Calculated properties

| compound | space group | case | functional | remark | surface energy [J/m²] |
|---|---|---|---|---|---|
| Nb5NiGe3 (niobium nickel germanide) | P63/mcm | (10-10) facet | r2SCAN | - | 1.89 |
| Ga5Al(BO3)6 (10-12) surface | P-3 | - | r2SCAN | - | 1.14 |
| C15 ScAl2 | Fd-3m | (211) surface | r2SCAN | - | 1.50 |
| Hf7AsO16 (101) surface | P1 | - | r2SCAN | - | 1.20 |
| Nb3Ir4Al2Sb3 | P-43m | (110) surface | r2SCAN+rVV10 | - | 2.36 |
| SrInNb2O6 (strontium indium niobium oxide) | Fm-3m | (311) facet | r2SCAN | - | 0.90 |
| Li2TiN2 (lithium titanium nitride) | P-3m1 | (0001) facet | r2SCAN | - | 0.37 |
| intermetallic Ni5Cu2Zn6 (310) surface | I-43m | spin-paired calculation | r2SCAN | - | 1.68 |
| β-CdUO4 (100) surface | - | - | r2SCAN | - | 0.41 |
| TlAg31S16 (thallium silver sulfide) | Imm2 | (013) facet | r2SCAN | - | 0.31 |
| Ag2HgSnSe3S | Cm | (001) surface | r2SCAN+rVV10 | may be polar | 0.85 |
| Nd4O5Se (0001) surface | P-3m1 | - | r2SCAN | - | 1.00 |
| Zr6ZnSb2 (zirconium zinc antimonide) | P-62m | (10-11) facet | r2SCAN | - | 1.79 |
| intermetallic Pd3Ag3Zn2Al4 (11-20) surface | P-3m1 | - | r2SCAN | - | 1.10 |
| EuBr2 (europium bromide) | Pa-3 | (111) facet | r2SCAN+rVV10 | - | 0.33 |
| KLa4InTe4 | P2/m | (10-3) surface | r2SCAN+rVV10 | - | 0.62 |